Calculated properties

At the r2SCAN meta-GGA level, Na3SbSe2S2 (space group Fmm2) (remark: doubtful: the cell and its end members may not have kept one structure) shows an enthalpy of mixing ΔH_mix from the I-43m end members Na₃SbS₄ and Na₃SbSe₄ of -4.735 meV/atom.